{"compound": "isolated neutral Al–Ba atom pair", "system": "lowest electronic state found, the interaction energy over the bare nuclei's repulsion", "method": "scalar-relativistic r2SCAN", "remark": "not checked against measurements", "screening function (0.6 Å apart)": 0.0452, "screening function (0.7 Å apart)": 0.0321, "screening function (0.8 Å apart)": 0.0230, "screening function (0.9 Å apart)": 0.0170, "screening function (1 Å apart)": 0.0132, "screening function (1.1 Å apart)": 0.0104}
{"compound": "an isolated pair of neutral Ru and Ag atoms", "system": "lowest electronic state found, the interaction energy over the bare nuclei's repulsion", "method": "scalar-relativistic r2SCAN", "remark": "not checked against measurements", "screening function (0.35 Å apart)": 0.0968, "screening function (0.4 Å apart)": 0.0758, "screening function (0.45 Å apart)": 0.0608, "screening function (0.5 Å apart)": 0.0498, "screening function (0.6 Å apart)": 0.0342, "screening function (0.7 Å apart)": 0.0231}
{"compound": "isolated neutral Te–Pb atom pair", "system": "lowest electronic state found, the interaction energy over the bare nuclei's repulsion", "method": "scalar-relativistic r2SCAN", "remark": "not checked against measurements; lacks spin-orbit coupling, which matters here", "screening function (1.2 Å apart)": 0.00302, "screening function (1.3 Å apart)": 0.00214, "screening function (1.4 Å apart)": 0.00151, "screening function (1.5 Å apart)": 0.00106, "screening function (1.6 Å apart)": 0.000733, "screening function (1.8 Å apart)": 0.000306}
{"compound": "isolated neutral Pd–Re atom pair", "system": "lowest electronic state found, the interaction energy over the bare nuclei's repulsion", "method": "scalar-relativistic r2SCAN", "remark": "not checked against measurements", "screening function (0.4 Å apart)": 0.0625, "screening function (0.45 Å apart)": 0.0486, "screening function (0.5 Å apart)": 0.0382, "screening function (0.6 Å apart)": 0.0247, "screening function (0.7 Å apart)": 0.0165, "screening function (0.8 Å apart)": 0.0110}
{"compound": "an isolated pair of neutral F and Os atoms", "system": "lowest electronic state found, the interaction energy over the bare nuclei's repulsion", "method": "scalar-relativistic r2SCAN", "remark": "not checked against measurements; lacks spin-orbit coupling, which matters here", "screening function (1.4 Å apart)": 0.000269, "screening function (1.5 Å apart)": -0.000246, "screening function (1.6 Å apart)": -0.000561}
{"compound": "isolated neutral He–Pb atom pair", "system": "lowest electronic state found, the interaction energy over the bare nuclei's repulsion", "method": "scalar-relativistic r2SCAN", "remark": "not checked against measurements; lacks spin-orbit coupling, which matters here", "screening function (0.6 Å apart)": 0.0430, "screening function (0.7 Å apart)": 0.0309, "screening function (0.8 Å apart)": 0.0225, "screening function (0.9 Å apart)": 0.0164, "screening function (1 Å apart)": 0.0119, "screening function (1.1 Å apart)": 0.00855}
{"compound": "isolated neutral H–Ne atom pair", "system": "lowest electronic state found, the interaction energy over the bare nuclei's repulsion", "method": "scalar-relativistic r2SCAN", "remark": "not checked against measurements", "screening function (1.2 Å apart)": 0.0153, "screening function (1.3 Å apart)": 0.0121, "screening function (1.4 Å apart)": 0.00948, "screening function (1.5 Å apart)": 0.00733, "screening function (1.6 Å apart)": 0.00559, "screening function (1.8 Å apart)": 0.00313}
{"compound": "isolated neutral Rh–Re atom pair", "system": "lowest electronic state found, the interaction energy over the bare nuclei's repulsion", "method": "scalar-relativistic r2SCAN", "remark": "not checked against measurements; lacks spin-orbit coupling, which matters here", "screening function (1.8 Å apart)": 2.39e-06, "screening function (2 Å apart)": -9.88e-05, "screening function (2.2 Å apart)": -0.000131}
{"compound": "isolated neutral Mn–I atom pair", "system": "lowest electronic state found, the interaction energy over the bare nuclei's repulsion", "method": "scalar-relativistic r2SCAN", "remark": "not checked against measurements", "screening function (1.3 Å apart)": 0.00323, "screening function (1.4 Å apart)": 0.00227, "screening function (1.5 Å apart)": 0.00155, "screening function (1.6 Å apart)": 0.00102, "screening function (1.8 Å apart)": 0.000344, "screening function (2 Å apart)": -1.46e-05}
{"compound": "isolated neutral Zr–Te atom pair", "system": "lowest electronic state found, the interaction energy over the bare nuclei's repulsion", "method": "scalar-relativistic r2SCAN", "remark": "not checked against measurements; r2SCAN's free Zr atom has a configuration that isn't the lowest in CCSD(T)", "screening function (1.8 Å apart)": 0.000509, "screening function (2 Å apart)": 5.19e-05, "screening function (2.2 Å apart)": -0.000201, "screening function (2.4 Å apart)": -0.000324}
{"compound": "isolated neutral V–Cs atom pair", "system": "lowest electronic state found, the interaction energy over the bare nuclei's repulsion", "method": "scalar-relativistic r2SCAN", "remark": "not checked against measurements", "screening function (0.7 Å apart)": 0.0248, "screening function (0.8 Å apart)": 0.0179, "screening function (0.9 Å apart)": 0.0132}
{"compound": "isolated neutral O–Te atom pair", "system": "lowest electronic state found, the interaction energy over the bare nuclei's repulsion", "method": "scalar-relativistic r2SCAN", "remark": "not checked against measurements", "screening function (0.5 Å apart)": 0.0707, "screening function (0.6 Å apart)": 0.0477, "screening function (0.7 Å apart)": 0.0331, "screening function (0.8 Å apart)": 0.0236, "screening function (0.9 Å apart)": 0.0170, "screening function (1 Å apart)": 0.0114}